Calculated properties

formula	case	method	remark	harmonic wavenumber [cm-1]
a-SiO<sub>2</sub> with 4.1 surface OH sites per nm²	band of the N-C stretch of CH2 bonded to C and N (mixed with the N-C stretch of CH3 bonded to N; the highest in wavenumber of 3 such; one mode per cell) at the reacting site before the step O-H* + O-Hf(NEtMe)3* → (O)2Hf(NEtMe)2* + HNEtMe (earlier: Hf(NEtMe)4 binds at O-H and loses NEtMe as HNEtMe), 1.5 nm² cell	rev-vdW-DF2	such values missed their lab check in r2SCAN+rVV10; one small patch, and a learned potential made the glass	1143